First-principles data

When copper(I) dicyanamide (Cmcm) is calculated with GW (G0W0 from r²SCAN), the quasiparticle weight at valence top is 0.69 and the quasiparticle weight at conduction bottom is 0.80.
We ran r²SCAN+rVV10 on PtSr3Ba (I4mm) and found that its states at the Fermi level per eV per atom of its element (Ba 5d) is 0.73, its states at the Fermi level per eV per atom of its element (Sr 4d) is 0.49 and its states at the Fermi level per eV per atom of its element (Pt 5d) is 0.046.